Computed values

compound	case	theory	remark	E_seg relative to a substitutional site in bulk Cu (negative if bound) [eV]
fcc Cu Σ11 (113)[1-10] symmetric tilt grain boundary containing Co solute	substituting on the most open Cu site, one solute atom per 0.85 nm²	DFT-r2SCAN	this method missed its lab check	0.05